HSE run on SiO2 on the polar planes of Al0.25Ga0.75N, Ga atom (bonded to 3 O at 1.80 to 1.83 Å and 1 N at 1.98 Å; 1.2 Å into the amorphous SiO2 from the interface at the N face (000-1) of Al0.25Ga0.75N) in a stack (remark: one small model of the interface) finished: Ga IAO charge (ground state) = 1.14 e
r2SCAN ΔSCF on r2SCAN+rVV10 geometries run on pristine Mo(110), surface Mo atom (bonded to 10 Mo, and to Al of the adsorbate; level with the adsorbate-free surface's top heavy atom; one of 2 alike) beside the adsorbed product of the step AlMe2* → AlMe* + Me* (earlier: AlMe3 monomer dissociates at its bond to Me), coverage 0.89 per nm² (remark: its lab check passed, but had no case like this; the product may have lower forms) finished: Mo 3d5/2 BE (vs. E_F, one-point calibration to experiment) = 227.53 eV, Mo 3d5/2 core-level shift with respect to the substrate line = -0.37 eV, Mo 3d5/2 core-level shift excluding final-state screening, relative to the same line of the substrate = -0.33 eV, ΔBE_final(Mo 3d5/2) vs. substrate peak = -0.04 eV